Calculated properties

According to revPBE+D3(BJ), CdSe (cadmium selenide) (Fm3̄m) (remark: doubtful: it includes the strain energy of another functional's geometry) has an energy relative to the wurtzite structure of -31.78 meV/atom.
At the DFT (r2SCAN) level, CdS (cadmium sulfide) (P6₃/mmc) shows an energy relative to the wurtzite structure of 132.0 meV/atom.
At the rSCAN level, SiC (silicon carbide) (P6₃/mmc) (remark: doubtful: it includes the strain energy of another functional's geometry) shows an energy relative to the wurtzite structure of 852.6 meV/atom.